Within LC-ωPBE-D3(BJ)/SMD//B3LYP-D4, F⁻-induced Mo–O bond scission in the MoO3 model cluster MoO2(OH)-OMoO2OH in water (2 further explicit waters, etchant at 1 mol/L, a path on which the metal first binds the new group) (remark: this method missed its lab check; includes the metal's uptake of water; the metal may hold too few waters; forms with a further bridge, which can be much lower, were left out) is found to have a ΔGRC relative to isolated reactants (T = 25 °C) of -28.3 kJ mol⁻¹, a Gibbs free energy of the first transition state (Mo-F bond formation and H transfer) relative to the separated reactants at 25 °C of -17.8 kJ mol⁻¹, a G(intermediate) − G(separated reactants) at 25 °C (bond intact, new non-aqua ligand on the metal) of -56.1 kJ mol⁻¹, a free energy of the second transition state (Mo–O bond breaking and hydrogen transfer) with respect to the isolated reactants at 25 °C of -14.4 kJ mol⁻¹ and a ΔG(separated reactants → product complex) at 25 °C of -28.9 kJ mol⁻¹.

wet NH2O⁻ etch of the Si-B bond of SiH2(OH)-BH3⁻ (boron-doped Si cluster) (3 further explicit waters, etchant at 1 mol/L, direct path with no adduct) was studied in ωB97M-V/C-PCM//B3LYP-D4 (remark: this method missed its lab check; continuum solvation is poor at so high a charge), where its ΔGRC relative to isolated reactants (T = 25 °C) equals 8.2 kJ mol⁻¹, its G_rel of the first TS (H transfer) at 25 °C, referenced to the free reactants equals 131.2 kJ mol⁻¹, its Gibbs energy of the uncleaved intermediate referenced to infinitely separated reactants at 25 °C equals 72.5 kJ mol⁻¹, its Gibbs energy of TS II relative to the separated reactants, Si–O bond formation and Si–B bond cleavage, 25 °C equals 78.0 kJ mol⁻¹ and its ΔG(separated reactants → product complex) at 25 °C equals -95.8 kJ mol⁻¹.

Within PBE0-D3(BJ)/SMD//B3LYP-D4, OH⁻-mediated Ta–O bond scission in the Ta2O5 model cluster TaO(OH)2-OTaO(OH)2 in water (3 further explicit waters, etchant at 1 mol/L, hydrolysis) (remark: this method missed its lab check; includes the metal's uptake of water; the metal may hold too few waters; forms with a further bridge, which can be much lower, were left out) is found to have a ΔGRC relative to isolated reactants (T = 25 °C) of -111.9 kJ mol⁻¹, a Gibbs free energy of activation for Ta–O bond cleavage at 25 °C relative to the separated reactants of -62.3 kJ mol⁻¹ and a ΔG(separated reactants → product complex) at 25 °C of -71.4 kJ mol⁻¹.

Within r²SCAN-D4/SMD//B3LYP-D4, the cleavage of the Si–O bond in the cluster model Si(NH2)2(OH)–OSiH3 of silicon oxynitride by HF with H3PO4 in water (3 further explicit waters, etchant at 1 mol/L, its parts already together, associative path) (remark: this method missed its lab check) is found to have a ΔGRC relative to isolated reactants (T = 25 °C) of -16.6 kJ mol⁻¹, a ΔG of the first intermediate (adduct) vs. separated reactants at 25 °C of -59.2 kJ mol⁻¹, a TS2 free energy referenced to the free reactants (H-transfer step, T = 25 °C) of -59.3 kJ mol⁻¹, a Gibbs energy ΔG of the 2nd intermediate (addition complex) relative to the infinitely separated reactants at 25 °C of -87.3 kJ mol⁻¹, a G(TS3, Si-O forming) − G(separated reactants) at 25 °C of -45.6 kJ mol⁻¹ and a G(INT3, adduct) − G(separated reactants) at 25 °C of -78.9 kJ mol⁻¹.

Within LC-ωPBE-D3(BJ)/SMD//B3LYP-D4, H3PO4 attack on a Ge(OH)3-OGe(OH)3 cluster representing GeO2 with Ge–O bond rupture in aqueous medium (2 further explicit waters, etchant at 1 mol/L, associative path) (remark: this method missed its lab check) is found to have a ΔGRC relative to isolated reactants (T = 25 °C) of 1.4 kJ mol⁻¹, a ΔG of TS1 for Ge-O bond formation at 25 °C with respect to the separate reactants of 25.1 kJ mol⁻¹, a ΔG of the first intermediate (adduct) vs. separated reactants at 25 °C of 16.5 kJ mol⁻¹, a TS2 free energy referenced to the free reactants (H-transfer step, T = 25 °C) of 33.8 kJ mol⁻¹, a Gibbs energy ΔG of the 2nd intermediate (addition complex) relative to the infinitely separated reactants at 25 °C of 23.0 kJ mol⁻¹ and a relative Gibbs energy of TS3 (Ge-O scission, 25 °C, separated reactants = 0) of 27.5 kJ mol⁻¹.

Within LC-ωPBE-D3(BJ)/SMD//B3LYP-D4, the reaction in which the OH⁻ anion, accompanied by the N(CH3)4⁺ cation, splits the Si–O bond of Si(CH3)2(OH)–OSiH3 (a cluster model of a low-permittivity organosilicate) in water (3 further explicit waters, etchant at 1 mol/L, its parts already together, associative path) (remark: this method missed its lab check) is found to have a ΔGRC relative to isolated reactants (T = 25 °C) of -8.2 kJ mol⁻¹, a ΔG of TS1 for Si-O bond formation at 25 °C with respect to the separate reactants of 59.8 kJ mol⁻¹, a relative Gibbs energy of the intermediate adduct (25 °C, separated reactants taken as zero) of 49.7 kJ mol⁻¹, a ΔG(isolated reactants → transition state 2) for cleavage of the Si–O bond at 25 °C of 57.5 kJ mol⁻¹ and a ΔG(separated reactants → product complex) at 25 °C of -7.5 kJ mol⁻¹.

the aqueous cleavage of the Sn-O bond of Sn(CH3)(OH)2-OSn(OH)2CH3 (a cluster model of a tin-oxo resist) by water (3 further explicit waters, in pure water, hydrolysis) was studied in PBE0-D3(BJ)/SMD//B3LYP-D4 (remark: this method missed its lab check; includes the metal's uptake of water; the metal may hold too few waters; forms with a further bridge, which can be much lower, were left out), where its ΔGRC relative to isolated reactants (T = 25 °C) equals -9.9 kJ mol⁻¹, its Gibbs free energy of activation for Sn–O bond cleavage at 25 °C relative to the separated reactants equals 12.7 kJ mol⁻¹ and its ΔG(separated reactants → product complex) at 25 °C equals -0.1 kJ mol⁻¹.

OH⁻-mediated Si–O bond scission in the SiO2 model cluster SiF3-OSiH3 in water (6 further explicit waters, etchant at 1 mol/L, associative path) was studied in PBE0-D3(BJ)/SMD//B3LYP-D4 (remark: this method missed its lab check), where its ΔGRC relative to isolated reactants (T = 25 °C) equals 31.7 kJ mol⁻¹, its ΔG of the first intermediate (adduct) vs. separated reactants at 25 °C equals -70.8 kJ mol⁻¹, its relative free energy of TS2 at 25 °C (Si-O bond formation, separated reactants taken as zero) equals -36.3 kJ mol⁻¹, its Gibbs energy ΔG of the 2nd intermediate (addition complex) relative to the infinitely separated reactants at 25 °C equals -42.0 kJ mol⁻¹, its G(INT3, adduct) − G(separated reactants) at 25 °C equals -18.8 kJ mol⁻¹ and its G(INT4, adduct) − G(separated reactants) at 25 °C equals -25.8 kJ mol⁻¹.

Within PBE0-D3(BJ)/SMD//B3LYP-D4, hydrolytic cleavage of the germanium–silicon bond of the SiGe model compound GeH2(SiH3)-SiH3 by H2O in an aqueous medium (6 further explicit waters, in pure water, direct path with no adduct) (remark: this method missed its lab check) is found to have a ΔGRC relative to isolated reactants (T = 25 °C) of 17.4 kJ mol⁻¹, a ΔG(INT) relative to isolated reactants (bond cleaved, new group on central atom, T = 25 °C) of 177.1 kJ mol⁻¹ and a ΔG(separated reactants → product complex) at 25 °C of 41.2 kJ mol⁻¹.

Within PBE0-D3(BJ)/SMD//B3LYP-D4, the cleavage by HF2⁻ with NH4⁺ of the Si–N bond of Si(OSiH3)2(NH2)–NHSiH3, a silicon oxynitride cluster, in aqueous medium (3 further explicit waters, etchant at 1 mol/L, its parts already together, associative path) (remark: this method missed its lab check) is found to have a ΔGRC relative to isolated reactants (T = 25 °C) of 19.5 kJ mol⁻¹, a ΔG of TS1 for Si-F bond formation at 25 °C with respect to the separate reactants of 32.1 kJ mol⁻¹, a ΔG of the first intermediate (adduct) vs. separated reactants at 25 °C of -19.0 kJ mol⁻¹, a relative free energy of TS2 at 25 °C (Si-F bond formation, separated reactants taken as zero) of 21.3 kJ mol⁻¹, a Gibbs energy ΔG of the 2nd intermediate (addition complex) relative to the infinitely separated reactants at 25 °C of -11.7 kJ mol⁻¹ and a ΔG‡ for H transfer via TS3 measured from the separated reactants at 25 °C of -12.9 kJ mol⁻¹.

the aqueous cleavage of the Hf-O bond of Hf(OH)3-OHf(OH)3 (a cluster model of HfO2) by HF (6 further explicit waters, etchant at 1 mol/L, a path on which the metal first binds the new group) was studied in LC-ωPBE-D3(BJ)/SMD//B3LYP-D4 (remark: this method missed its lab check; includes the metal's uptake of water; the metal may hold too few waters; forms with a further bridge, which can be much lower, were left out), where its ΔGRC relative to isolated reactants (T = 25 °C) equals -128.1 kJ mol⁻¹, its ΔG of TS1 for Hf-F bond formation at 25 °C with respect to the separate reactants equals -101.1 kJ mol⁻¹, its G(intermediate) − G(separated reactants) at 25 °C (bond intact, new non-aqua ligand on the metal) equals -165.2 kJ mol⁻¹, its ΔG(isolated reactants → transition state 2) for cleavage of the Hf–O bond at 25 °C equals -109.9 kJ mol⁻¹ and its ΔG(separated reactants → product complex) at 25 °C equals -151.0 kJ mol⁻¹.

Within LC-ωPBE-D3(BJ)/SMD//B3LYP-D4, the aqueous cleavage of the Ge-Ge bond of GeH2-Ge on an edge of a ten-atom cage cut from germanium and capped with H, as on a (100) face (a cluster model of germanium) by water (3 further explicit waters, in pure water, direct path with no adduct) (remark: this method missed its lab check) is found to have a ΔGRC relative to isolated reactants (T = 25 °C) of 14.3 kJ mol⁻¹, a ΔG_INT1 vs. separate reactants (broken bond, new group on the central atom, 25 °C) of 171.8 kJ mol⁻¹, a ΔG of the second intermediate vs. separated reactants (bond broken, new group bound to the center, 25 °C) of 163.5 kJ mol⁻¹, a ΔG‡ for H transfer via TS3 measured from the separated reactants at 25 °C of 159.4 kJ mol⁻¹ and a ΔG(separated reactants → product complex) at 25 °C of 53.7 kJ mol⁻¹.

Within PBE0-D3(BJ)/SMD//B3LYP-D4, the aqueous cleavage of the Si-N bond of SiF2-NH in the ring SiF2NH(SiH2NH) (a cluster model of silicon nitride) by OH⁻ (3 further explicit waters, etchant at 1 mol/L, associative path) (remark: this method missed its lab check) is found to have a ΔGRC relative to isolated reactants (T = 25 °C) of 35.6 kJ mol⁻¹, a Gibbs free energy of the first transition state (Si-O bond formation and H transfer) relative to the separated reactants at 25 °C of 38.7 kJ mol⁻¹, a relative Gibbs energy of the intermediate adduct (25 °C, separated reactants taken as zero) of -51.2 kJ mol⁻¹, a G_rel of the second TS (Si–N bond rupture with 2 H transfers, 25 °C, isolated reactants = 0) of -49.1 kJ mol⁻¹ and a ΔG(separated reactants → product complex) at 25 °C of -144.4 kJ mol⁻¹.

the wet-etch step in which aqueous HF2⁻ and NH4⁺ together break the Ge-Si bond of the SiGe model GeH(SiH3)(OH)-SiH3 (3 further explicit waters, etchant at 1 mol/L, its parts already together, direct path with no adduct) was studied in r²SCAN-D4/SMD//B3LYP-D4 (remark: this method missed its lab check), where its ΔGRC relative to isolated reactants (T = 25 °C) equals 20.9 kJ mol⁻¹, its free-energy barrier from the separated reactants at 25 °C for forming Ge–F and breaking Ge–Si with 2 H transfers equals 133.4 kJ mol⁻¹ and its ΔG(separated reactants → product complex) at 25 °C equals -8.4 kJ mol⁻¹.

the aqueous cleavage of the Si-O bond of Si(C2H5)(CH3)2-OSiH3 (a cluster model of a silylated oxide or low-k film) by HF (3 further explicit waters, etchant at 1 mol/L, direct path with no adduct) was studied in PBE0-D3(BJ)/SMD//B3LYP-D4 (remark: this method missed its lab check), where its ΔGRC relative to isolated reactants (T = 25 °C) equals 23.5 kJ mol⁻¹, its free-energy barrier from the separated reactants at 25 °C for forming Si–F and breaking Si–O with 4 H transfers equals 109.9 kJ mol⁻¹ and its ΔG(separated reactants → product complex) at 25 °C equals 19.0 kJ mol⁻¹.

Si–O bond scission in Si(CH3)2(OH)–OSiH3 (low-k SiCOH cluster model) by HF together with H3O⁺ in water (3 further explicit waters, etchant at 1 mol/L, its parts already together, direct path with no adduct) was studied in ωB97M-V/C-PCM//B3LYP-D4 (remark: this method missed its lab check), where its ΔGRC relative to isolated reactants (T = 25 °C) equals 20.0 kJ mol⁻¹ and its free-energy barrier from the separated reactants at 25 °C for forming Si–F and breaking Si–O with 2 H transfers equals 80.8 kJ mol⁻¹.

the aqueous oxidation of the Si-H bond of Si(OSiH3)2(SiH3)-H (a cluster model of silicon's native oxide) by peracetic acid with HF (3 further explicit waters, etchant at 1 mol/L, its parts already together, multistep oxidation) was studied in LC-ωPBE-D3(BJ)/SMD//B3LYP-D4 (remark: this method missed its lab check), where its ΔGRC relative to isolated reactants (T = 25 °C) equals 23.3 kJ mol⁻¹, its Gibbs free energy of the first transition state (Si-O bond formation and H transfer) relative to the separated reactants at 25 °C equals 67.4 kJ mol⁻¹, its relative Gibbs energy of the intermediate adduct (25 °C, separated reactants taken as zero) equals 66.2 kJ mol⁻¹, its relative free energy of the second TS (reference: separated reactants), H–O bond forming as the Si–H and O–O bonds break, with 2 H transfers, 25 °C equals 116.6 kJ mol⁻¹ and its ΔG(separated reactants → product complex) at 25 °C equals -442.8 kJ mol⁻¹.

the aqueous oxidation of the Si-Si bond of SiF3-SiH3 (a cluster model of silicon) by peracetic acid with HF (3 further explicit waters, etchant at 1 mol/L, its parts already together, multistep oxidation) was studied in ωB97M-V/C-PCM//B3LYP-D4 (remark: this method missed its lab check), where its ΔGRC relative to isolated reactants (T = 25 °C) equals 25.4 kJ mol⁻¹, its Gibbs free energy of the first transition state (Si-O bond formation and 3 H transfers) relative to the separated reactants at 25 °C equals 41.0 kJ mol⁻¹, its relative Gibbs energy of the intermediate adduct (25 °C, separated reactants taken as zero) equals 43.4 kJ mol⁻¹, its Gibbs energy at 25 °C of the 2nd TS (forming bond Si–O, breaking bonds Si–Si and O–O) minus that of the separated reactants equals 60.1 kJ mol⁻¹ and its ΔG(separated reactants → product complex) at 25 °C equals -536.2 kJ mol⁻¹.

H3PO4 attack on a Sn(OH)3-OSn(OH)3 cluster representing SnO2 with Sn–O bond rupture in aqueous medium (6 further explicit waters, etchant at 1 mol/L, a path on which the metal first binds the new group) was studied in ωB97M-V/SMD//B3LYP-D4 (remark: this method missed its lab check; includes the metal's uptake of water; the metal may hold too few waters; forms with a further bridge, which can be much lower, were left out), where its ΔGRC relative to isolated reactants (T = 25 °C) equals -125.4 kJ mol⁻¹, its ΔG of TS1 for Sn-O bond formation at 25 °C with respect to the separate reactants equals -77.1 kJ mol⁻¹, its G(intermediate) − G(separated reactants) at 25 °C (bond intact, new non-aqua ligand on the metal) equals -133.8 kJ mol⁻¹, its relative free energy of the second TS (reference: separated reactants), new Sn–O bond forming as an Sn–O bond breaks, 25 °C equals -69.1 kJ mol⁻¹ and its ΔG(separated reactants → product complex) at 25 °C equals -108.0 kJ mol⁻¹.

the aqueous cleavage of the Ge-Si bond of Ge(OH)-Si at a corner of a ten-atom cage cut from silicon and capped with H, as on a (111) face, with Si elsewhere (a cluster model of SiGe) by F⁻ (3 further explicit waters, etchant at 1 mol/L, direct path with no adduct) was studied in ωB97M-V/SMD//B3LYP-D4 (remark: this method missed its lab check), where its ΔGRC relative to isolated reactants (T = 25 °C) equals 25.9 kJ mol⁻¹, its free energy of activation (ΔG‡) measured from the separate reactants for Ge-Si bond rupture accompanied by Ge-F bond formation and hydrogen transfer at 25 °C equals 148.3 kJ mol⁻¹ and its ΔG(separated reactants → product complex) at 25 °C equals 31.1 kJ mol⁻¹.

Within ωB97M-V/C-PCM//B3LYP-D4, HF2⁻-mediated Si–O bond scission in the SiO2 model cluster Si(OH)2F-OSi(OH)3 in water (1 further explicit water, etchant at 1 mol/L, associative path) (remark: this method missed its lab check; with so few waters the separated reactants lie too high, so the etchant seems too reactive) is found to have a ΔGRC relative to isolated reactants (T = 25 °C) of -11.2 kJ mol⁻¹, a ΔG of TS1 for Si-F bond formation at 25 °C with respect to the separate reactants of 13.0 kJ mol⁻¹, a relative Gibbs energy of the intermediate adduct (25 °C, separated reactants taken as zero) of -4.8 kJ mol⁻¹, a free energy of the second transition state (Si–O bond breaking and hydrogen transfer) with respect to the isolated reactants at 25 °C of 28.8 kJ mol⁻¹ and a ΔG(separated reactants → product complex) at 25 °C of -20.5 kJ mol⁻¹.

OH⁻-mediated Si–N bond scission in the SiCN model cluster Si(OH)3-N(CH3)SiH3 in water (3 further explicit waters, etchant at 1 mol/L, associative path) was studied in ωB97M-V/C-PCM//B3LYP-D4 (remark: this method missed its lab check), where its ΔGRC relative to isolated reactants (T = 25 °C) equals -18.9 kJ mol⁻¹, its ΔG of TS1 for Si-O bond formation at 25 °C with respect to the separate reactants equals 41.8 kJ mol⁻¹, its ΔG of the first intermediate (adduct) vs. separated reactants at 25 °C equals 14.6 kJ mol⁻¹, its TS2 free energy referenced to the free reactants (H-transfer step, T = 25 °C) equals 40.5 kJ mol⁻¹, its Gibbs energy ΔG of the 2nd intermediate (addition complex) relative to the infinitely separated reactants at 25 °C equals 22.1 kJ mol⁻¹ and its relative Gibbs energy of TS3 (Si-N scission, 25 °C, separated reactants = 0) equals 27.1 kJ mol⁻¹.

the aqueous cleavage of the Si-C bond of Si(OH)3-CF3 (a cluster model of a low-k film, as made or after a plasma) by acid hydrolysis with H3O⁺ (3 further explicit waters, etchant at 1 mol/L, associative path) was studied in LC-ωPBE-D3(BJ)/SMD//B3LYP-D4 (remark: this method missed its lab check; probably too high, as the hydronium must stay beside the bond), where its ΔGRC relative to isolated reactants (T = 25 °C) equals 33.0 kJ mol⁻¹, its Gibbs free energy of the first transition state (Si-O bond formation and H transfer) relative to the separated reactants at 25 °C equals 106.0 kJ mol⁻¹, its relative Gibbs energy of the intermediate adduct (25 °C, separated reactants taken as zero) equals 89.7 kJ mol⁻¹, its Gibbs free energy of TS2 (Si–C bond cleavage with 2 H transfers) relative to the separated reactants at 25 °C equals 160.3 kJ mol⁻¹ and its ΔG(separated reactants → product complex) at 25 °C equals -66.7 kJ mol⁻¹.

Within PBE0-D3(BJ)/SMD//B3LYP-D4, hydrolytic cleavage of the germanium–oxygen bond of the GeO2 model compound Ge(OH)3-OGe(OH)3 by H2O in an aqueous medium (2 further explicit waters, in pure water, associative path) (remark: this method missed its lab check) is found to have a ΔGRC relative to isolated reactants (T = 25 °C) of 0.6 kJ mol⁻¹, a ΔG of TS1 for Ge-O bond formation at 25 °C with respect to the separate reactants of 32.2 kJ mol⁻¹, a ΔG of the first intermediate (adduct) vs. separated reactants at 25 °C of 25.1 kJ mol⁻¹, a Gibbs energy ΔG of the 2nd intermediate (addition complex) relative to the infinitely separated reactants at 25 °C of 54.5 kJ mol⁻¹ and a ΔG(separated reactants → product complex) at 25 °C of 3.6 kJ mol⁻¹.